At the GGA-PBEsol level, NiTaNb₂W₄ (C2/m) shows a N(E) within ~0.2 eV of E_F of 0.803 states/eV per atom.